When FeYO3 in R-3c, no. 167 is calculated with r2SCAN meta-GGA (remark: doubtful: the average over energy may be far from the value at the Fermi level itself, and can even change the other way), the density of states within about 0.2 eV of the Fermi level is 0.107 states/eV per atom and the spin polarisation near the Fermi level is -8.80 %.

When L12 Ni3Sn in Pm-3m is calculated with OFR2, the density of states within about 0.2 eV of the Fermi level is 0.682 states/eV per atom and the mean Fermi velocity is 1.474 10⁵ m/s.

We ran r2SCAN meta-GGA on trigonal BaSi2 in P-3m1, no. 164 (-2.25% equibiaxial strain in (11-20)) and found that its density of states within about 0.2 eV of the Fermi level is 0.319 states/eV per atom, its mean Fermi velocity is 5.721 10⁵ m/s, its Drude plasma energy (mean over directions) is 3.780 eV, its energy relative to the unstrained cell is 9.562 meV/atom and its mean in-plane stress, positive in tension is -2.710 GPa.

When AlCuTe2 in R3m, no. 160 is calculated with r²SCAN+D3(BJ), the density of states within about 0.2 eV of the Fermi level is 0.054 states/eV per atom.

We ran AM05 on ScNi4Sb in F-43m (remark: doubtful: the average over energy may be far from the value at the Fermi level itself, and can even change the other way) and found that its density of states within about 0.2 eV of the Fermi level is 1.005 states/eV per atom.

When VTiS2Te2 in P-6m2, no. 187 is calculated with optB88-vdW, the density of states within about 0.2 eV of the Fermi level is 0.819 states/eV per atom, the spin polarisation near the Fermi level is 27.49 % and the largest spin moment on one atom is 0.822 μB.

We ran mBEEF on AgPdSr in P-6m2, no. 187 and found that its density of states within about 0.2 eV of the Fermi level is 0.294 states/eV per atom and its mean Fermi velocity is 8.829 10⁵ m/s.

When WC-type ZrSe in P-6m2, no. 187 is calculated with HSE06 hybrid DFT, the density of states within about 0.2 eV of the Fermi level is 0.072 states/eV per atom.

We ran r²SCAN+SOC on W2V3 in Fmmm and found that its density of states within about 0.2 eV of the Fermi level is 1.005 states/eV per atom.

We ran PBEsol+SOC on SnGe4C in I-4m2, no. 119 (-0.75% equibiaxial strain in (001)) (remark: doubtful: the average over energy may be far from the value at the Fermi level itself, and can even change the other way) and found that its density of states within about 0.2 eV of the Fermi level is 0.208 states/eV per atom.

We ran r²SCAN-L on ZnIrHfMg in F-43m, no. 216 and found that its density of states within about 0.2 eV of the Fermi level is 0.537 states/eV per atom and its mean Fermi velocity is 4.996 10⁵ m/s.

When Zn3Ta in P-6m2, no. 187 (with the lattice vectors of TaAu3) is calculated with r2SCAN meta-GGA, the density of states within about 0.2 eV of the Fermi level is 0.513 states/eV per atom, the mean Fermi velocity is 5.175 10⁵ m/s, the Drude plasma energy (mean over directions) is 5.002 eV, the Drude plasma energy (in the basal plane) is 5.622 eV, the Drude plasma energy (along c) is 3.442 eV and the resistivity times mean free path, ρλ (mean over directions) is 12.54 10⁻¹⁶ Ω m².

We ran HSE06 hybrid DFT on Rh2Mo in Cmcm, no. 63 and found that its density of states within about 0.2 eV of the Fermi level is 0.521 states/eV per atom.

We ran AM05 on Ru2CaSrGe2 in P4mm, no. 99 and found that its density of states within about 0.2 eV of the Fermi level is 0.376 states/eV per atom.

We ran DFT-LDA on Ti2VSi2Ge in Cmmm and found that its density of states within about 0.2 eV of the Fermi level is 0.635 states/eV per atom.

When SnCd4S5 in I4/mmm, no. 139 is calculated with TM, the density of states within about 0.2 eV of the Fermi level is 0.101 states/eV per atom.